{"formula": "the reaction Ni(CH2CHCH2)2* → Ni(CH2CHCH2)(CH2CHCH)* + H* on Si-terminated NiSi2(111) precovered with 5.2 CH3 per nm²", "case": "1.15 nm² cell", "xc": "RPBE//rev-vdW-DF2", "remark": "the reactant is unbound in this method, so this means little", "activation energy (E_a) relative to the adsorbed reactant state [eV]": 1.50}
{"formula": "silicon (100)-(2×1) whose dimers each carry one OH and one hydrogen, with all OH on one side of the row", "case": "recoil ejection of Si from the surface, one trajectory following a 14.11 eV push of Si directly away from the surface along its normal, 4 Si-Si bonds holding it, 3.26 Å beneath the uppermost atom, 1.18 nm² cell at 0 K", "xc": "r2SCAN molecular dynamics", "height of the Si atom above its initial position at 5.57 fs [Å]": 0.54, "height of the Si atom above its initial position at 11.74 fs [Å]": 1.07, "height of the Si atom above its initial position at 17.58 fs [Å]": 1.51, "height of the Si atom above its initial position at 25.47 fs [Å]": 2.03, "height of the Si atom above its initial position at 34.33 fs [Å]": 2.54, "height of the Si atom above its initial position at 44.18 fs [Å]": 3.06}